First-principles data

gallium vacancy near the interface of Al2O3 with the As-terminated (001) surface of In0.5Ga0.5As, 8.3 Å into the In0.5Ga0.5As from interface 1, the upper As-terminated (001) face of In0.5Ga0.5As against Al2O3, at a site bonded to 4 As, Fermi level at the VBM of In0.5Ga0.5As, against α-Ga
functional: HISS
remark: one site in one model; the defect moves or rebonds away from this site; not converged with the cell's size; a hybrid's energy for a metal is a doubtful reference; not checked against measurements
defect formation energy in charge state +1: 2.83 eV

one extra water molecule, undissociated or as two hydroxyl groups, in amorphous In-Ga oxide with In:Ga = 1:5, at a site beside a void where it rests at charge 0 as two hydroxyls, with O bonded to Ga at 1.92 Å, In at 2.15 Å, and O bonded to Ga at 1.95 Å, In at 2.18 Å, Fermi level at the conduction band minimum, against water vapour
functional: DD-PBE0
remark: a learned potential made the glass; not checked against measurements, and a related check on crystals missed; without dispersion; one site in one model; includes a lasting rearrangement of the glass
formation energy in charge state 0: -0.66 eV

missing oxygen atom near the interface of o-Hf0.5Zr0.5O2(100) on a-Al2O3, 4.6 Å into the orthorhombic Hf0.5Zr0.5O2 from interface 2, at a site bonded to 1 Hf + 2 Zr, Fermi level at the VBM of orthorhombic Hf0.5Zr0.5O2, against O2 molecules
functional: HISS
remark: one site in one model; not checked against measurements
defect formation energy in charge state +2: -2.00 eV
defect formation energy in charge state +1: 2.18 eV
defect formation energy in charge state 0: 6.92 eV
defect formation energy in charge state -1: 12.91 eV
defect formation energy in charge state -2: 18.74 eV

CH3O on the (111) surface of rhodium precovered with 11.9 fluorine atoms per nm², lateral cell area: 1.01 nm²
functional: r2SCAN+rVV10//rev-vdW-DF2
remark: the same calculation in rev-vdW-DF2 missed its lab check on clean surfaces; the slab's lower magnetic state isn't used
formation energy w.r.t. CH4(g) + H2O(g) + H2(g): 1.05 eV
coverage-induced change in adsorption energy from the clean surface (positive if weaker): 0.25 eV

an O vacancy near the interface of HfO2 on Ge(001), 2.3 Å into the amorphous HfO2 from interface 2, the lower (001) face of Ge against HfO2, at a site bonded to 3 Hf, Fermi level at the VBM of Ge, against O2 molecules
functional: DFT-r2SCAN
remark: one site in one model; a lower structure may be missing; not checked against measurements
defect formation energy in charge state +2: 2.22 eV

atomic Al adsorbed on Al/Co-terminated CoAl(110) precovered with 14.3 Al per nm², lateral cell area: 0.91 nm²
functional: rev-vdW-DF2
remark: this method missed its lab check on clean surfaces
formation energy with respect to Al(s): 0.04 eV
coverage-induced change in adsorption energy from the clean surface (positive if weaker): 0.60 eV

a Ge vacancy near the interface of SiO2 on Si0.75Ge0.25(110) strained to Si, 4.6 Å into the Si0.75Ge0.25 from interface 2, at a site bonded to 4 Si, Fermi level at the VBM of Si0.75Ge0.25, against Ge
functional: HISS
remark: one site in one model; a nearby site is lower; a lower state of another sort isn't counted; not checked against measurements
defect formation energy in charge state 0: 4.25 eV

interstitial O in amorphous InGaZnO4 (cooled at 3 K/ps), at a site where it rests at charge 0 as a peroxide ion, with O bonded to In at 2.19 Å, In at 2.22 Å, Zn at 2.26 Å, and O bonded to Ga at 2.10 Å, Zn at 2.11 Å, Fermi level at the conduction band minimum, against ½O2
functional: DFT-r2SCAN
remark: a learned potential made the glass; not checked against measurements, and a related check on crystals missed; a single hole may be bound too weakly; one site in one model
formation energy in charge state -1: -0.13 eV

acac adsorbed on Al-terminated θ-CuAl2(001) precovered with 10.9 Al per nm², 1.83 nm² cell, acac: acetylacetonate
functional: rev-vdW-DF2
remark: this method missed its lab check on clean surfaces; the surface itself rearranges; the layer rearranges into a higher form than its reference, and a lower one may exist
formation energy w.r.t. CH4(g) + H2O(g) + H2(g): 2.95 eV

atomic H adsorbate on the Si termination of NiSi2(111) after preadsorption of I to an areal density of 6.9 atoms/nm², lateral cell area: 1.15 nm²
functional: RPBE//rev-vdW-DF2
remark: the same calculation in rev-vdW-DF2 missed its lab check on clean surfaces
E_f [reference species: H2(g)]: -0.13 eV
coverage-induced change in adsorption energy from the clean surface (positive if weaker): 0.09 eV

C_i near the SiO2/4H-SiC(1-100) interface, 5.7 Å into the amorphous SiO2 from interface 1, bonded to 1 O + 1 Si at charge +2, bonded to 1 O + 2 Si at charge -2, Fermi level at the VBM of 4H-SiC, against graphite
functional: HISS
remark: one site in one model; includes a wider rearrangement of the stack; its depth differs with its charge; not checked against measurements
defect formation energy in charge state +2: 2.91 eV

EtCp adsorbed on Al-terminated Ni2Al3(10-11)
functional: optB88-vdW//rev-vdW-DF2
remark: the same calculation in rev-vdW-DF2 missed its lab check
E_form using CH4 gas and H2 gas as references: 5.18 eV

O interstitial near the HfO2–Si(001) interface, 6.5 Å into the amorphous HfO2 from interface 1, the upper (001) face of Si against HfO2, bonded to 3 Hf + 1 O at charge 0, bonded to 3 Hf at charge -2, Fermi level at the VBM of Si, against O2 molecules
functional: HISS
remark: one site in one model; not checked against measurements
defect formation energy in charge state 0: 1.10 eV

As_In near the HfO2/In-terminated InAs(001) interface, 6.7 Å into the InAs from interface 2, the lower cation-terminated (001) face of InAs against HfO2, at a site bonded to 4 As, Fermi level at the VBM of InAs, against grey As and tetragonal In
functional: HISS
remark: one site in one model; a hybrid's energy for a metal is a doubtful reference; not checked against measurements
defect formation energy in charge state +2: 1.27 eV
defect formation energy in charge state +1: 1.72 eV
defect formation energy in charge state 0: 2.46 eV

CH2CH2OH on PF3/Ir(111) at a precoverage of 2.9 PF3/nm², lateral cell area: 1.03 nm²
functional: optB88-vdW//rev-vdW-DF2
remark: the same calculation in rev-vdW-DF2 missed its lab check on clean surfaces
formation energy w.r.t. CH4(g) + H2O(g) + H2(g): 1.07 eV
coverage-induced change in adsorption energy from the clean surface (positive if weaker): -0.06 eV

CH3O(ad) on a Mo(321) slab preloaded with 1.8 acac ligands per nm², 1.67 nm² cell, acac: acetylacetonate
functional: r2SCAN+rVV10//rev-vdW-DF2
remark: the same calculation in rev-vdW-DF2 missed its lab check on clean surfaces; the layer has a lower arrangement that the search missed
formation energy w.r.t. CH4(g) + H2O(g) + H2(g): -0.91 eV

extra O atom at an interstitial site near the amorphous La2O3/amorphous SiO2 interface, d = 5.3 Å from interface 1 (a-La2O3 side), La_3O_1 neighbour shell at q = +2, La_4 at q = -2, EF = EV of a-La2O3, O2 molecule reservoir
functional: DFT-HSE06
remark: one site in one model; includes a wider rearrangement of the stack; not checked against measurements
defect formation energy in charge state -1: 1.88 eV

AlH(dmap) adsorbed on Al/Cu-terminated η2-CuAl(001) (axes b < c < a), dmap: 1-dimethylamino-2-propoxide
functional: r2SCAN+rVV10//rev-vdW-DF2
remark: the same calculation in rev-vdW-DF2 missed its lab check
formation energy relative to Al(s), CH4(g), H2O(g), NH3(g) and H2(g): 1.90 eV

In vacancy near the interface of Al2O3 on In-terminated InP(001), 3.5 Å into the InP from interface 1, the upper cation-terminated (001) face of InP against Al2O3, at a site bonded to 4 P, Fermi level at the VBM of InP, against tetragonal In
functional: DFT-r2SCAN
remark: one site in one model; the defect moves or rebonds away from this site; not checked against measurements
defect formation energy in charge state +1: 1.52 eV
defect formation energy in charge state 0: 2.59 eV

Co/Si-terminated CoSi2(110) with adsorbed CH3CNHCH2
functional: RPBE//rev-vdW-DF2
remark: the same calculation in rev-vdW-DF2 missed its lab check
formation energy w.r.t. CH4(g) + NH3(g) + H2(g): 3.89 eV

Si-site Ga near the a-SiO2/a-InGaZnO4 interface, 1.8 Å into the amorphous SiO2 from interface 2, at a site bonded to 4 O, Fermi level at the VBM of amorphous InGaZnO4, against α-Ga and Si
functional: DFT-HSE06
remark: one site in one model; not converged with the cell's size; a hybrid's energy for a metal is a doubtful reference; not checked against measurements
defect formation energy in charge state +1: 4.15 eV
defect formation energy in charge state 0: 5.08 eV
defect formation energy in charge state -1: 5.90 eV

Hf(HN(CH3)2)(N(CH3)2)CpN adsorbed on Hf/N-terminated HfN(100)
functional: optB88-vdW//rev-vdW-DF2
remark: the same calculation in rev-vdW-DF2 missed its lab check; some starts fell apart, so it may be short-lived
formation energy referenced to solid Hf and gas-phase CH4, NH3 and H2: 4.00 eV

extra O atom at an interstitial site near the amorphous Al2O3/amorphous InGaZnO4 interface, 2.3 Å into the amorphous Al2O3 from interface 1, bonded to 1 Al + 1 In + 1 O at charge +1, bonded to 2 Al + 1 In at charge -2, Fermi level at the VBM of amorphous InGaZnO4, against O2 molecules
functional: HISS
remark: one site in one model; includes a wider rearrangement of the stack; the defect moves or rebonds away from this site; not converged with the cell's size; its depth differs with its charge; not checked against measurements
defect formation energy in charge state -2: 5.11 eV

Ti(HCl)(NH2)CpCl2 adsorbed on N/Ti-terminated TiN(100)
functional: RPBE//rev-vdW-DF2
remark: the same calculation in rev-vdW-DF2 missed its lab check; some starts fell apart, so it may be short-lived
formation energy relative to Ti(s), CH4(g), HCl(g), NH3(g) and H2(g): 2.66 eV

Zr(MeCp) adsorbed on Al-terminated D023-ZrAl3(110)
functional: optB88-vdW//rev-vdW-DF2
remark: the same calculation in rev-vdW-DF2 missed its lab check
formation energy relative to Zr(s), CH4(g) and H2(g): 3.84 eV

CH2C(CH2)N on the Al-terminated (100) surface of NiAl
functional: RPBE//rev-vdW-DF2
remark: the same calculation in rev-vdW-DF2 missed its lab check
formation energy w.r.t. CH4(g) + NH3(g) + H2(g): 2.00 eV

SiHI2 adsorbed on Si-terminated Mo3Si(110) precovered with 3.7 N(CH3)2 per nm², 1.35 nm² cell
functional: r2SCAN+rVV10//rev-vdW-DF2
remark: the same calculation in rev-vdW-DF2 missed its lab check on clean surfaces; the layer rearranges into a higher form than its reference, and a lower one may exist; the search may have missed a lower arrangement of the layer
formation energy w.r.t. HI(g) + SiH4(g) + H2(g): -2.75 eV

interstitial Ge near the interface of HfO2/SiO2 on Si0.75Ge0.25(001) strained to Si, 0.3 Å into the Si0.75Ge0.25 from interface 4, the lower (001) face of Si0.75Ge0.25 against SiO2, bonded to 3 Ge + 2 Si at charge +2, bonded to 1 Ge + 1 H + 1 Si at charge -1, Fermi level at the VBM of Si0.75Ge0.25, against Ge
functional: HISS
remark: one site in one model; the defect moves or rebonds away from this site; not checked against measurements
defect formation energy in charge state 0: 2.26 eV
defect formation energy in charge state -1: 4.10 eV

O interstitial at the SiO2/Si0.5Ge0.5(001) interface (Si0.5Ge0.5 strained to Si), 0.4 Å into the Si0.5Ge0.5 from interface 1, bonded to 1 Ge + 1 Si at charge 0, Fermi level at the VBM of Si0.5Ge0.5, against O2 molecules
functional: DFT-HSE06
remark: one site in one model; includes a wider rearrangement of the stack; not checked against measurements
defect formation energy in charge state 0: -2.77 eV

V_N near the interfaces of Si3N4 on polar-terminated GaN, 0.8 Å into the GaN from interface 2, the N face, (000-1), of GaN against Si3N4, at a site bonded to 3 Ga + 1 Si, Fermi level at the VBM of GaN, against N2 molecules
functional: HISS
remark: one site in one model; not converged with the cell's size; not checked against measurements
defect formation energy in charge state -1: 6.99 eV
defect formation energy in charge state -2: 10.58 eV
defect formation energy in charge state -3: 14.33 eV

interstitial oxygen in amorphous indium gallium zinc oxide (In:Ga:Zn = 2:1:2), site whose relaxed geometry at charge 0 is a peroxide anion, neighbors Zn at 1.94 and 1.95 Å for one O, Ga at 1.90 Å and Zn at 2.10 Å for its partner, EF at the bottom of the conduction band, ½O2 as reference
functional: DFT-r2SCAN
remark: a learned potential made the glass; not checked against measurements, and a related check on crystals missed; one site in one model; includes a lasting rearrangement of the glass
formation energy in charge state -2: -0.52 eV

CH3CH2O on CO/Ru(0001) at a precoverage of 9.8 CO/nm², lateral cell area: 1.02 nm²
functional: r2SCAN+rVV10//rev-vdW-DF2
remark: the same calculation in rev-vdW-DF2 missed its lab check on clean surfaces
formation energy w.r.t. CH4(g) + H2O(g) + H2(g): 0.74 eV
coverage-induced change in adsorption energy from the clean surface (positive if weaker): 0.02 eV